Simulation summary

trigonal PtV5 in P-3m1, (11-20) facet by PBE → work function Φ 4.58 eV
cubic Cu7Pd in Fm-3m by PBE → mass density 9.20 g cm⁻³, energy above the lowest-energy combination of other phases 2 meV atom⁻¹, E_coh 3.59 eV atom⁻¹, electronic density of states at the Fermi level N(E_F) 0.27 per eV per atom
Ca2ScNbSb2 in P-4m2 by r2SCAN+rVV10 → E_form -0.80 eV atom⁻¹
hexagonal PtNiGe in P-62m by r2SCAN → E_form -0.34 eV atom⁻¹